a-HfO2 with 6.7 F/nm², reaction MoO2Cl2 → MoO2Cl* + Cl*, 1.19 nm² surface unit cell; HSE06-D3(BJ)//r2SCAN+rVV10 (remark: not checked against measurements; one patch of a glass that a learned potential made; the slab has a lower form); reaction energy (from the separated reactants to the adsorbed products): -1.71 eV